Simulation summary

With PBE0-D3(BJ)//ωB97X-D3(BJ), we obtain for the gas-phase dissociation Sn(allyl)2 → Sn(allyl) + allyl (remark: not checked against measurements) a D_0 of 1.71 eV.
With ωB97M-V//ωB97X-D3(BJ), we obtain for the intermediate complex on the reactant side of the transition state for the gas-phase insertion TaCl5 + SiH2 → Ta(SiH2Cl)Cl4 (2S+1 = 1) (remark: not checked against measurements) a ΔH_298 with respect to the isolated reactants of -109.5 kJ/mol.
With r2SCAN+rVV10, we obtain for an inhibitor layer of aniline (bound by aniline + OH* → C6H6N* + H2O) on amorphous SiO2 surface with an OH density of 4.1 nm⁻² (1.45 nm² slab cell, inhibitor loading 0.7 molecules/nm²) (remark: one patch of a glass that a learned potential made; the slab has a lower form; this layer may not form) a van der Waals surface coverage of 0.24, a diameter of the largest opening between the molecules of 9.2 Å and an average layer height above the surface, taken at the molecules' uppermost atoms of 1.4 Å.
Calculations on the reaction [CHO2]* + MoO2Cl2 → Cl* + [CHO2]MoO2Cl* at a full inhibitor layer of HCOOH (bound by HCOOH → CHO2* + ½ H2; 5.6 per nm²) on bare (100) face of TiN (surface cell area 1.78 nm², p = 10 Pa) with transition-state theory on optB88-vdW//r2SCAN+rVV10 (remark: not checked against measurements; from a constrained structure, not a true saddle; the constraint may raise the top; with estimated vibrations) yield an Arrhenius activation energy referenced to the adsorbed state at 400 °C of 0.87 eV, a log10 of the rate constant from the adsorbed state in s⁻¹ at 400 °C of 4.0 and a log10 of the forward rate per site in s⁻¹ at 400 °C, ignoring the reverse reaction of -4.7.
With optB88-vdW//rev-vdW-DF2, we obtain for the reaction 103/5 Mo(s) + Mo(PF3)6(g) → 6 Mo3P(s) + 18/5 MoF5(s) (remark: this method missed its lab check, putting depositions too far uphill) an electronic contribution to the reaction energy of -4.53 eV, a reaction free energy ΔG(T = 200 °C, pi = 1 bar for each gas) of -3.85 eV, a reaction free energy ΔG(T = 300 °C, pi = 1 bar for each gas) of -3.69 eV and a reaction free energy ΔG(T = 400 °C, pi = 1 bar for each gas) of -3.54 eV.
Calculations on the gas-phase reaction CoCl2 → CoCl + Cl with CCSD(T)//PBE0-D3(BJ) (remark: a large T1 diagnostic) yield a bond-breaking enthalpy at 298 K of 427.7 kJ/mol.
Calculations on gaseous SbH2Et (name: ethyldihydridoantimony) with PBE0-D3(BJ)//ωB97X-D3(BJ) (remark: not checked against measurements; the ion is at best metastable) yield an adiabatic electron affinity (AEA) of -0.63 eV and a first VDE of the corresponding monoanion of 0.35 eV.
Calculations on the reaction Al(C2H5)F2* → Al(C2H5)F* + F* on Al/Ir-terminated IrAl(110) with rev-vdW-DF2 (remark: this method missed its lab check) yield a barrier height from the adsorbed reactant to the transition state of 0.70 eV and an apparent activation energy relative to the gas-phase reactant of -1.42 eV.